LaGe3 (Pm-3m) / DFT-PBEsol / polycrystalline Poisson's ratio ν (Hill average): 0.254 / aggregate compressional wave velocity VP: 4.443 km s⁻¹ / polycrystalline transverse sound velocity: 2.552 km s⁻¹ / Debye temperature (elastic): 306.0 K
Ru7Rh2Pt5 (P3m1), +0.8% biaxial strain in the (10-10) plane / DFT-r2SCAN / calculated band gap: 0.00 eV